Calculations on VMo in #129 ((2+2) SL) with PBEsol yield a bulk modulus of 239 GPa.
With r2SCAN, we obtain for RuCo2Al3 in #123 a bulk modulus of 203 GPa.
Calculations on Cs2PbF6 in #164 with PBE0 yield a bulk modulus of 19 GPa.
Calculations on HfAl2 in Cmmm with PBEsol yield a bulk modulus of 114 GPa.
With PET-MAD-S 1.6 (machine-learned potential), we obtain for Ga7AsSb6 in R3m a bulk modulus of 51 GPa.
With PBEsol, we obtain for W3Fe5 in #123 a bulk modulus of 263 GPa.
Calculations on In6NP4As in #156 with PET-OMat-S (machine-learned potential) yield a bulk modulus of 60 GPa.
With PBEsol, we obtain for LiTiRuBi in F-43m a bulk modulus of 135 GPa.
With r2SCAN, we obtain for chalcopyrite BeSiAs2 in I-42d a bulk modulus of 84 GPa.
With PET-OMAD-S (machine-learned potential), we obtain for Be3RuTi4 in Im-3m a bulk modulus of 144 GPa.
With PET-OMat-S (machine-learned potential), we obtain for RbKS in #216 a bulk modulus of 17 GPa.
With LDA, we obtain for AgSc2AsSe2 in #119 a bulk modulus of 61 GPa.
Calculations on CsInS2 in #140 with PBEsol yield a bulk modulus of 24 GPa.
With PBEsol, we obtain for Ca4PNBr2 in #10 a bulk modulus of 47 GPa.
With PET-OMAD-S+D3(BJ) (machine-learned potential), we obtain for Ga5P4As in I-4m2 a bulk modulus of 81 GPa.
With r2SCAN, we obtain for ordered Ti2Mg0.25Cd0.75 in #12 a bulk modulus of 93 GPa.
Calculations on PbWO3 in #221 with PET-MAD-S 1.6 (machine-learned potential) yield a bulk modulus of 205 GPa.
Calculations on MgAsO3 in #148 with SevenNet-0 (machine-learned potential) yield a bulk modulus of 137 GPa.
With SevenNet-l3i5 (machine-learned potential), we obtain for Rh2CdZn3 in Cmmm (remark: doubtful: it relaxed to a cell whose proportions differ from the given one's by over 8%) a bulk modulus of 129 GPa.
With PET-OMat-S (machine-learned potential), we obtain for Pb4GeTe5 in #71 a bulk modulus of 39 GPa.
Calculations on ordered Sn0.5Si2.5Pb in #8 with MACE-MPA-0 (machine-learned potential) yield a bulk modulus of 53 GPa.
Calculations on CdAlBiS in #160 with MACE-MPA-0+D3(BJ) (machine-learned potential) yield a bulk modulus of 56 GPa.
Calculations on LaRuIrP2 in I-4m2 with PET-OMAD-S (machine-learned potential) yield a bulk modulus of 100 GPa.
With PBEsol, we obtain for ScRu2P2 in I4/mmm a bulk modulus of 203 GPa.
Calculations on HfMo2Se5Te in Cm with rVV10 yield a bulk modulus of 39 GPa.
With PET-OMAD-S (machine-learned potential), we obtain for MgHfIrAl in #216 a bulk modulus of 146 GPa.
Calculations on RbNaMg2P2 in #99 with BEEF-vdW yield a bulk modulus of 27 GPa.
Calculations on ZrIr2Ga in I4/mmm with PBEsol yield a bulk modulus of 230 GPa.
Calculations on Mg2Cu3In in #65 with PBEsol yield a bulk modulus of 87 GPa.
Calculations on FeRuAl4 in #65 with r2SCAN yield a bulk modulus of 174 GPa.
With PET-MAD-S 1.6 (machine-learned potential), we obtain for Sc4Se3STe2 in #5 a bulk modulus of 46 GPa.
Calculations on Cd4SSe2Te in #82 with PBEsol yield a bulk modulus of 51 GPa.